Computed values

HSE06 ΔSCF on r2SCAN+rVV10 geometries predicts that a surface Hf atom (bonded to 7 O, and to F of the adsorbate; 1.9 Å below the adsorbate-free surface's top heavy atom) beside reacted ClF3 (split into ClF2 (on Hf) and F (on Hf)) on hydroxylated monoclinic HfO2(-111), with 2.3 terminal OH and 2.3 bridging OH per nm² (coverage 0.76 per nm²) (remark: its lab check passed, but had no case like this; its calibration, in a metal, may not carry over; other products may be lower; less sure for a transition metal in a compound) has an E_B(Hf 4f7/2) (adsorbate-free surface E_vac = 0, calibrated to one experimental line) of 21.97 eV.